Calculated properties

Q: What does revPBE+D3(BJ) give for the Ag-In compound AgIn in P4/mmm, tetragonal (+2.4% biaxial strain parallel to (001)) (remark: doubtful)?
A: The energy relative to the unstrained cell is 6.472 meV/atom.

Q: What does MACE-MPA-0 (machine-learned potential) give for NaCa2LaTi4O12 in P-42m (+1.6% biaxial strain in the (100) plane)?
A: The energy relative to the unstrained cell is 6.210 meV/atom and the mean in-plane stress, positive in tension is 5.207 GPa.

Task: estimate the PET-MAD-S 1.6 (machine-learned potential) result for Li2TiO3 in Immm (+2.25% shear strain between [001] and [100]).
Answer: energy relative to the unstrained cell 0.291 meV/atom and shear stress 0.536 GPa

Q: What does PET-MAD-S 1.6 (machine-learned potential) give for V2Ti3CN4 in R3m, rhombohedral (+5.4% shear, axes [0001] and [1-100])?
A: The energy relative to the unstrained cell is 16.31 meV/atom and the shear stress is 10.63 GPa.

Q: What does r²SCAN+rVV10 give for alpha-B6O (-0.8% [1-100] uniaxial strain)?
A: The energy relative to the unstrained cell is 0.909 meV/atom and the uniaxial stress, positive in tension is -4.693 GPa.

Q: What does PET-OMat-S (machine-learned potential) give for MnFeNi2P2 (manganese iron nickel phosphide) in Pmn2_1, orthorhombic (-2% [100] uniaxial strain)?
A: The energy relative to the unstrained cell is 2.178 meV/atom and the uniaxial stress, positive in tension is -3.039 GPa.

Q: What does PBE give for wurtzite ZnS in P6_3mc, hexagonal (+2% biaxial strain parallel to (0001))?
A: The energy relative to the unstrained cell is 6.485 meV/atom and the mean in-plane stress, positive in tension is 2.677 GPa.

Task: estimate the SevenNet-l3i5 (machine-learned potential) result for RuPtO4 (ruthenium platinum oxide) in Cmmm, orthorhombic (+1.5% [010] uniaxial strain).
Answer: energy relative to the unstrained cell 2.565 meV/atom and uniaxial stress, positive in tension 4.830 GPa